DFT results

amorphous SiO2 with 4.1 OH per 100 Å² of surface, reaction [C4H10O3P]* + Ru(chd)(CO)3 → [C4H10O3P]Ru(chd)(CO)2* + CO (Ru(chd)(CO)3 = tricarbonyl(1,3-cyclohexadiene)ruthenium) at a full inhibitor layer of butylphosphonic acid (bound by BuPO3H2 + OH* → PC4H10O3* + H2O; 3.4 per nm²), A = 1.45 nm² per cell by ωB97M-V//r2SCAN+rVV10 (remark: not checked against measurements; one patch of a glass that a learned potential made; the slab has a lower form) → reaction energy (from the separated reactants to the adsorbed products) 0.33 eV, reaction energy (from the separated reactants to the separated products) 0.55 eV
N<sub>2</sub>H<sub>4</sub>(ads) on Mo(110) by rev-vdW-DF2 (remark: this method missed its lab check on binding energies) → harmonic free energy of adsorption at 10 Pa (200 °C) -0.44 eV, harmonic free energy of adsorption at 10 Pa (300 °C) -0.19 eV, harmonic free energy of adsorption at 10 Pa (400 °C) 0.07 eV